With r2SCAN+U shifted to the HSE06 gap, we obtain for trigonal FeYbTeO6 (space group P-31c) a refractive index at 589 nm (across c) of 1.93 and a refractive index at 589 nm (along c) of 1.89. Calculations on orthorhombic calcium iron arsenide CaFe4As3 (space group Pnma) with DFT-r2SCAN yield a largest spin moment within a sphere of 2.85 μB, a mean spin splitting in the top 1 eV of filled states of 0.019 eV, a mean spin splitting in the bottom 1 eV of empty states of 0.019 eV, a largest spin polarisation of a current of 27 % and a best other order less best altermagnet of 5.4 meV per magnetic atom. With r2SCAN+U, we obtain for monoclinic lithium vanadium chloride Li3VCl6 (space group C2) an energy of formation of -1.83 eV per atom. With r2SCAN+rVV10, we obtain for monoclinic silver lead chloride AgPb2Cl5 (space group C2/c) a hole mass (along c) of 0.69 m_e and a hole mass (along b) of 0.85 m_e. With DFT-r2SCAN, we obtain for orthorhombic manganese gallium boride Mn5Ga2B2 (space group Cmce) a largest spin moment within a sphere of 2.79 μB and a best other order less best altermagnet of -71 meV per magnetic atom. Calculations on rhombohedral Ba3Pd7Al2 intermetallic (space group R-3m) with DFT-r2SCAN yield a mean Bader basin volume (Ba) of 24.2 Å³, a mean Bader basin volume (Pd) of 22.9 Å³ and a mean Bader basin volume (Al) of 7.6 Å³. Calculations on monoclinic sodium copper fluoride NaCuF3 (space group P2_1/c) with r2SCAN shifted to the HSE06 gap yield an onset of direct absorption at 1 per μm of 4.25 eV, a theoretical onset above band gap of 0.14 eV, an onset of direct absorption at 10 per μm of 4.68 eV, a direct absorption at 589 nm of 0.00 per μm and an efficiency of an ideal solar cell 0.5 μm thick by direct absorption of 0.0 %. Calculations on BiScO3 (space group Pcca) with DFT-r2SCAN yield a mean Bader charge (Bi) of 1.90 e, a mean Bader charge (Sc) of 2.06 e and a mean Bader charge (O) of -1.32 e. With r2SCAN shifted to the HSE06 gap, we obtain for monoclinic AcIO5 (space group C2/c) an onset of direct absorption at 1 per μm of 3.97 eV, a theoretical onset above band gap of 0.83 eV, an onset of direct absorption at 10 per μm of 4.62 eV, a direct absorption at 589 nm of 0.00 per μm and an efficiency of an ideal solar cell 0.5 μm thick by direct absorption of 0.2 %. With DFT-r2SCAN, we obtain for tetragonal Mg2Ni2AgZn5 intermetallic (space group P4/mbm) a reflectance (450 nm) of 63 %, a reflectance (550 nm) of 58 %, a reflectance (633 nm) of 66 % and a reflectance (650 nm) of 68 %. With DFT-r2SCAN, we obtain for cubic Fe3Sn7 intermetallic (space group Im-3m) a shear modulus of 26.6 GPa, a Young's modulus of 69.3 GPa, a Poisson ratio of 0.30, a density of 7.90 g/cm³, a hydrostatic bulk modulus of 58.9 GPa and a universal anisotropy index of 1.3. Calculations on triclinic C15H12Ag2N4O6S (space group P-1) with r2SCAN+rVV10 yield a mean Bader charge (Ag) of 0.64 e, a mean Bader charge (C) of 0.11 e, a mean Bader charge (O) of -0.57 e, a mean Bader charge (N) of -0.21 e, a mean Bader charge (H) of 0.10 e and a mean Bader charge (S) of 0.04 e.